Calculated properties

Crystal; Symmetry; Method; Remark; E_mix (ref. NaSn3 and NaBi3, both Pm-3m) [meV/atom]
NaSnBi2; P4/mmm; revTPSS; doubtful: the cell and its end members may not have kept one structure; -7.643